PBEsol gives a Sb-on-Te substitution (site 2 of 2) in Cd2Zn3S3Te2 (R3m, #160) (on 1 of 8 sublattice sites) (remark: doubtful: the moment doesn't fit the electron count, so bands are partly filled on this k-mesh) a total spin moment per cell of 0.556 Bohr magnetons and a maximum spin magnetic moment on a single atom of 0.090 Bohr magnetons.
LDA gives a neutral N interstitial in AlN (I4/mmm) (under -2% of biaxial strain in the (001) plane, 32-atom cell) a total spin moment per cell of 1 Bohr magnetons and a maximum spin magnetic moment on a single atom of 0.321 Bohr magnetons.
r2SCAN predicts that a Br-on-S substitution in Ga2SeS (P-6m2, #187) (12.5% Br-doped) (remark: doubtful: the moment doesn't fit the electron count, so bands are partly filled on this k-mesh) has a total spin moment per cell of 0.778 Bohr magnetons and a maximum spin magnetic moment on a single atom of 0.046 Bohr magnetons.
PBE gives P substituting for Se in Cd2SSe (P3m1) (1 in 9) (remark: doubtful) a total spin moment per cell of 0.500 Bohr magnetons and a maximum spin magnetic moment on a single atom of 0.212 Bohr magnetons.
PBEsol gives a neutral H vacancy defect in Cu4NH (P-42m, #111) (24-atom simulation cell, +1.2% equibiaxial strain parallel to (001)) (remark: doubtful) a total spin moment per cell of 0.137 Bohr magnetons and a maximum spin magnetic moment on a single atom of 0.010 Bohr magnetons.
PBE gives an Ir-on-Co substitution (next to 2 Co, 5 Cu and 5 Ni) in CoNiCu2 (Cm, #8) (on 1 of 6 sublattice sites) (remark: doubtful) a total spin moment per cell of 11.56 Bohr magnetons.
PBEsol gives Nb substituting for Ti in pyrochlore La2Ti2O7 (Fd-3m) (1 in 8) (remark: doubtful: the moment doesn't fit the electron count, so bands are partly filled on this k-mesh) a total spin moment per cell of 0.778 Bohr magnetons and a maximum spin magnetic moment on a single atom of 0.143 Bohr magnetons.
PBE predicts that a S-on-N substitution (site 2 of 8) in TiGe3Si2N8 (Pm, #6) (on 1 of 24 sublattice sites) has a total spin moment per cell of 1 Bohr magnetons and a maximum spin magnetic moment on a single atom of 0.426 Bohr magnetons.
LDA gives an Al-on-Zn substitution in Cs3ZnBr5 (I4/mcm, #140) (on 1 of 4 sublattice sites) a total spin moment per cell of 0.999 Bohr magnetons and a maximum spin magnetic moment on a single atom of 0.351 Bohr magnetons.
BLYP predicts that a Li-on-Mg substitution (site 1 of 3) in Mg7Ti (P-6m2, #187) (on 1 of 21 sublattice sites) (remark: doubtful) has a total spin moment per cell of 4.802 Bohr magnetons.
vdW-DF-C09 predicts that a Cu-on-Zn substitution in alpha-PbO2-type zinc fluoride (25% Cu-doped) has a total spin moment per cell of 1 Bohr magnetons and a maximum spin magnetic moment on a single atom of 0.702 Bohr magnetons.
PBE predicts that a C-on-N substitution (next to 1 Al and 5 Ga) in Ga3AlN4 (Cmmm, #65) (25% C-doped) (remark: doubtful) has a total spin moment per cell of 0.125 Bohr magnetons and a maximum spin magnetic moment on a single atom of 0.036 Bohr magnetons.
PBEsol predicts that neutral antisite Fe on the Zn sublattice in zinc ferrite (ZnFe2O4) (I41/amd, #141) (supercell size: 28 atoms) (remark: doubtful: the moment doesn't fit the electron count, so bands are partly filled on this k-mesh) has a total spin moment per cell of 5 Bohr magnetons and a maximum spin magnetic moment on a single atom of 3.753 Bohr magnetons.
PBE+D3(BJ) predicts that a neutral F vacancy (2-fold site) in MgHgF4 (Cmmm) (under -0.8% of biaxial strain in the (100) plane ({110} on the underlying tetragonal axes), 24-atom cell) (remark: doubtful) has a total spin moment per cell of 0.105 Bohr magnetons and a maximum spin magnetic moment on a single atom of 0.068 Bohr magnetons.
PBE predicts that a neutral F interstitial in YNbO4 (P2/c) (24-atom cell) (remark: doubtful: the moment doesn't fit the electron count, so bands are partly filled on this k-mesh) has a total spin moment per cell of 0.819 Bohr magnetons and a maximum spin magnetic moment on a single atom of 0.145 Bohr magnetons.
PBEsol gives a neutral Cd vacancy in zinc-blende CdSe (F-43m) (32-atom cell) (remark: doubtful: the moment doesn't fit the electron count, so bands are partly filled on this k-mesh) a total spin moment per cell of 0.695 Bohr magnetons and a maximum spin magnetic moment on a single atom of 0.087 Bohr magnetons.